First-principles data

Formula & Space group & Case & Theory & Remark & Result \\
\hline
β-PbF$_2$(111) surface & - & ligand transfer F* + AlCl(CH3)2 → Cl* + AlF(CH3)2, which hands Cl to a top Pb atom (originally bonded to 7 F), 1.35 nm² cell & r²SCAN+rVV10 & this method missed its lab check on barriers; may include a rearrangement of the surface; no saddle was found; the barrier may be largely the molecule's release from another site & activation barrier (from the adsorbed state) 1.67 eV \\
near-interface Al-O bond (regular, non-defective) in the Al$_2$SiO$_5$/GaN(0001) stack & - & 1.1 Å into the amorphous Al2SiO5 from interface 2, the N face, (000-1), of GaN against Al2SiO5, total charge 0, reaction: Al-O + H2 → Al-H + H-O & r2SCAN & one path at one site in one model; the bonds that change differ from those named; not checked against measurements & forward barrier 1.30 eV \\
TaN & P-62m & ε-phase structure, in shear on (01-10) along [2-1-10], other stresses relaxed & r2SCAN & this method missed its lab check & ideal shear strength (first peak of the true stress) 36.2 GPa; ratio of the ideal strength to the shear modulus 0.210 \\
β-Si$_3$N$_4$ & - & nearest-neighbor C$_\text{Si}$–Ge$_\text{Si}$ pair, in its lowest form at each charge & HSE06 & the supercell may bias an open shell's anisotropy; a charge isn't stable at this strain; not checked against measurements & transition level above the valence band top at a hydrostatic volume change of -1.5% (-1/-2) 4.240 eV; transition level above the valence band top at +2% biaxial strain in the (001) plane (-1/-2) 3.943 eV \\
TiSi$_2$O$_6$ in non-crystalline form & - & reaction Ti-O + NH3 → Ti-NH2 + H-O of one molecule with one Ti-O bond, at one 1.93 Å bond picked as typical, with the attacked Ti bonded to 5 O, and the leaving O to 3 Ti at angles of 92° and 128° to the bond, before the molecule comes & r²SCAN+rVV10 & a learned potential made the glass & Bader charge of the attacked Ti 2.27 e; Bader charge of the leaving O -1.18 e \\
Pd$_2$Al$_3$ & P$\bar{3}$m1, #164 & freestanding 0.8-nm-thick (10$\bar{1}$0)-oriented thin film, 7 atomic layers, both faces Al-terminated, 300 K, current along [1-210] & PBEsol on rescaled r²SCAN geometries & not checked against measurements & ballistic conductance per width 4.56 G₀/nm; ballistic conductance per cross-sectional area 0.441 ×10¹⁵ S/m²; ratio to the bulk's ballistic conductance per area 0.790; ratio to the bulk's conductivity (at the same constant relaxation time) 0.588 \\
a-In-Ga-O (cation ratio In:Ga = 1:2) & - & O atom (neighbours Ga at 1.82 Å (which has 4 O), Ga at 1.83 Å (4 O), In at 2.55 Å (5 O); 2.4 Å from the defect) at interstitial H (charge -1; as H on metal; nearest metals Ga at 1.8 Å, In at 2.0 Å, In at 2.1 Å, Ga at 3.0 Å and Ga at 3.6 Å) & HSE06 on r²SCAN geometries & such values missed their lab check; a learned potential made the glass; usually not the lowest form at this charge & quadrupole coupling C_Q of ¹⁷O 6.36 MHz; field-gradient asymmetry η 0.48 \\
amorphous In-Ga-Zn oxide (In:Ga:Zn = 2:3:1) & - & O atom (bonded to 3 In and 1 Ga at 1.91 to 2.44 Å), defect-free, quenched sample 8 & r2SCAN & such values missed their lab check; a learned potential made the glass & quadrupole coupling C_Q of ¹⁷O 3.07 MHz; field-gradient asymmetry η 0.35 \\
one N atom on free-standing monolayer h-BN with a six-atom hole (one ring) whose 6 rim atoms each carry one H & - & - & rev-vdW-DF2 on r²SCAN+rVV10 geometries & r2SCAN+rVV10 missed the one such barrier measured; the atom probably desorbs more easily than it passes; assumes that the spin changes freely; changing places with one of the sheet's atoms may be far easier; a lower state that displaces an atom of the sheet isn't counted; partly strain, at r2SCAN+rVV10's lattice constant & barrier to pass through the sheet from its deepest site 1.49 eV \\
silanol-terminated SiO$_2$(101) in the α-cristobalite structure, α$_{OH}$ = 4.9 OH/nm² (single silanols only) & - & reaction Hf-O-H* + ZrCl4 → Hf-O-ZrCl3* + HCl (next cycle's ligand exchange; following O-H* + HfCl4 → O-HfCl3* + HCl and then O-HfCl3* + H2O → O-HfCl2(OH)* + HCl and then O-HfCl2(OH)* + H2O → O-HfCl(OH)2* + HCl and then O-HfCl(OH)2* + H2O → O-Hf(OH)3* + HCl; the grafted Hf is bonded to one O and one OH of the surface), 1.63 nm² cell & transition-state theory on ωB97M-V//r²SCAN+rVV10 & r2SCAN+rVV10 missed its lab check on barriers; a lower path may exist; the products lie above the transition state & log10 of the rate constant of crossing the barrier in s⁻¹ (from the adsorbed state, 100 °C) -3.5; log10 of the rate constant of crossing the barrier in s⁻¹ (from the adsorbed state, 200 °C) 0.0; log10 of the rate constant of crossing the barrier in s⁻¹ (from the adsorbed state, 300 °C) 2.2; log10 of the rate constant of crossing the barrier in s⁻¹ (from the adsorbed state, 400 °C) 3.8 \\
MgO & Fm-3m & Ti on Mg's site, charge 0, spin 1, about C2h symmetry, nucleus: O with 6 Mg at 2.10 to 2.11 Å, 4.7 Å from the atom with the most spin, mean of 12 alike & PBEsol on HSE06 geometries & - & isotropic ¹⁷O hyperfine coupling a -0.61 MHz; axial ¹⁷O hyperfine coupling b (A∥ = a + 2b) -0.13 MHz; quadrupole coupling eQVzz/h of ¹⁷O 0.08 MHz; net spin on the atom (in its Voronoi cell) 0.001 electrons \\
otherwise clean Ge(001)-2×1 & - & reaction NH2* → NH* + H* (decomposition of an adsorbed fragment; the group's H moves to a surface Ge atom that is two bonds from its site, and its N atom bonds to a surface Ge atom that is bonded to its site) at neighbouring atoms of two dimers in one row (Ge-NH2 and Ge-H), 2.56 nm² cell & RPBE//r²SCAN+rVV10 & not checked against measurements & reaction energy (to the product, at the best site found) 0.49 eV \\
the aqueous cleavage of the Si-F bond of Si(SiH3)3-F (a cluster model of silicon after a halogen's etch) by acid hydrolysis with H3O⁺ & - & 2 further explicit waters, etchant at 1 mol/L, direct path with no adduct & ωB97M-V/SMD//B3LYP-D4 & this method missed its lab check; probably too high, as the hydronium must stay beside the bond & Gibbs energy barrier at 25 °C (largest rise from the reactants or any minimum reached first) 76.3 kJ/mol; log10 of the Eyring rate per bond in s⁻¹ (25 °C, 1 mol/L of etchant) -0.6; log10 of the second-order Eyring rate constant per bond in L mol⁻¹ s⁻¹ (25 °C, dilute limit) -0.6 \\
V_O defect in amorphous In-W oxide, In/W = 5/1 & - & mean over sites & r2SCAN & a learned potential made the glass; not checked against measurements; the RPA puts such levels lower in energy; single trapped electrons weren't searched, and may be lower in hybrids; leaves out sites that trap nothing; at some sites another trap is over 1 eV lower & transition level below conduction band (+2/0) -0.22 eV; transition level below conduction band (+2/0, after any downhill hop at each charge) -0.37 eV; transition level below conduction band (+2/0, with both charges kept at one site) 0.06 eV \\
hydroxylated ($\bar{1}$11) surface of monoclinic ZrO$_2$ with 4.5 bridging OH groups per nm² & - & C atom (bonded to H and 2 N; C-N 1.33 to 1.34 Å) of intact adsorbed 1,2,4-triazole, coverage 0.75 per nm² & r²SCAN on r²SCAN+rVV10 geometries & - & Bader charge of C (ground state) 1.10 e; Bader charge of C (with the core hole, counting its charge) -0.18 e; adsorbate's gain of Bader electrons with the core hole (which overstates the charge transfer) 0.13 \\
ZrCp(NMe2)3 adsorbed on bare hexagonal La2O3(0001) & - & coverage 0.83 per nm², intact & r²SCAN+rVV10 & - & net Bader charge on the adsorbate -0.10 e; vacuum level shift on adsorption -0.13 eV \\
MgZnSe2 & P-4m2 & Ga on Zn's site, an ordered alloy & r²SCAN+rVV10 with HSE06 band edges & a further charge may be stable; this method missed its lab check & highest stable charge 1 e; lowest stable charge 0.00 e \\
fluorinated anatase TiO2(101), with 10.3 F per nm² & - & reaction Ti(HCOO)* + F* + HCOOH(g) → Ti(HCOO)2* + HF(g) at a top Ti atom (originally bonded to 4 O and 2 F), 1.16 nm² cell & r²SCAN+rVV10 & not checked against measurements & reaction energy of the ligand's uptake 0.27 eV \\
a-Ga-Zn-O (cation ratio Ga:Zn = 1:5) & - & O atom (bonded to 2 Ga and 1 Zn; 3.11 Å from the defect) at interstitial H (charge -1; as H on metal; nearest metals Zn at 1.6 Å, Zn at 1.7 Å, Zn at 2.5 Å, Zn at 3.0 Å and Ga at 3.0 Å) & LAK on r²SCAN geometries & such values missed their lab check; a learned potential made the glass; usually not the lowest form at this charge; includes a lasting rearrangement of the glass & quadrupole coupling C_Q of ¹⁷O 4.77 MHz \\
gas-phase reaction YMeCl2 → YCl2 + Me & - & - & a collision-limit estimate on PBE0-D3(BJ) & not checked against measurements & log10 of an upper bound on the high-pressure rate constant in s⁻¹ (200 °C) -13.6; log10 of an upper bound on the high-pressure rate constant in s⁻¹ (300 °C) -8.3; log10 of an upper bound on the high-pressure rate constant in s⁻¹ (400 °C) -4.5 \\
the reaction (CH3)2NNH2* → N(CH3)2* + NH2* on Ru(0001) precovered with 2.0 CH2CHCHCH2 per nm² & - & 1.02 nm² cell & optB88-vdW//rev-vdW-DF2 & the same calculation in rev-vdW-DF2 missed its lab check on clean surfaces' barriers; any barrier to entering the layer is left out & energy of the transition state relative to the gas-phase reactant -1.08 eV \\
bond cleavage in cyclo[C(CO)CCHCHCH]* yielding cyclo[CCCHCHCH]* and CO* on the Pt(111) slab & - & - & optB88-vdW//rev-vdW-DF2 & the same calculation in rev-vdW-DF2 missed its lab check & activation barrier from the adsorbed reactant 0.95 eV \\
Al(EtCp)Cl adsorbed on Al-terminated NiAl(100) & - & - & rev-vdW-DF2 & an adsorbate's ring lies on the surface, and has nearly left its metal; some starts fell apart, so it may be short-lived & shortest bond from adsorbate Al to surface Al 2.54 Å; shortest bond from adsorbate C to surface Al 2.03 Å; shortest bond from adsorbate Cl to surface Al 2.37 Å; longest C-C bond length within the adsorbate 1.57 Å; Al-C bond length within the adsorbate 1.97 Å; Al-Cl bond length within the adsorbate 2.34 Å \\
Si/Ti-terminated Ti$_5$Si$_3$(0001) with one Ti atom 1.1 Å below the surface replaced by Ga & - & - & r²SCAN+rVV10 on rescaled rev-vdW-DF2 geometries & the same calculation in rev-vdW-DF2 missed its lab check on pure metals; the slab may have a lower magnetic state; reference state: run without spin, though it may be magnetic & segregation energy (from the like site 3.8 Å deep, negative if this site is favored) 0.00 eV \\